First-principles data

Task: estimate the HISS + transition-state theory with r²SCAN prefactors result for interstitial H in amorphous InGaZnO4 (cooled at 3 K/ps) (mean over samples) (remark: a learned potential made the glass; the activation energy is too high, to judge by measurements).
Answer: log10 of the defect's diffusivity in cm²/s (charge +1, at 100 °C) -19.0, log10 of the defect's diffusivity in cm²/s (charge +1, at 200 °C) -15.3, log10 of the defect's diffusivity in cm²/s (charge +1, at 300 °C) -12.9 and log10 of the defect's diffusivity in cm²/s (charge +1, at 400 °C) -11.1

Task: estimate the ωB97M-V//r²SCAN+rVV10 result for the etch step (*O)3Si(OH) + SF4(g) → (*O)3SiF + SF3(OH)(g) (SF4 replacing OH) on α-cristobalite SiO2(101) with 4.9 single silanols per nm² (1.63 nm² cell) (remark: not checked against measurements).
Answer: adsorption energy before reaction (negative if bound) -0.47 eV, reaction energy (from the separated reactants to the separated products) -0.48 eV, reaction energy (from the separated reactants to the separated products, at the best site found) -0.59 eV, reaction energy (from the separated reactants to the adsorbed products, before desorption) -0.48 eV and desorption energy of the gaseous product -0.01 eV